Calculated properties

crystal  symmetry  system  functional  result
sodium palladium carbide Na2PdC2  P-3m1, no. 164  evaluated at temperature T = 300 K  DFT-r2SCAN  median τ_ph (heat carriers, lowest-κ direction) 9.5 ps
Sc2(HPO3)3  P6_3/m, no. 176  evaluated at temperature T = 300 K  DFT-r2SCAN  median lifetime of the phonons responsible for heat conduction along the easiest heat-flow direction 7.6 ps
gillespite-type CaCrSi4O10  -  evaluated at temperature T = 300 K  r²SCAN+U  median lifetime of the phonons responsible for heat conduction along the easiest heat-flow direction 1.5 ps
NaV(SO4)2  C2/m, no. 12  evaluated at temperature T = 300 K  r²SCAN+U  median τ_ph (heat carriers, lowest-κ direction) 1.4 ps
CaH2P2O7  C2/c  at 300 K  DFT-r2SCAN  median lifetime of the phonons responsible for heat conduction along the easiest heat-flow direction 8.1 ps
InAsO4·H2O  P-1, no. 2  evaluated at temperature T = 300 K  DFT-r2SCAN  median lifetime of heat-carrying phonons 11 ps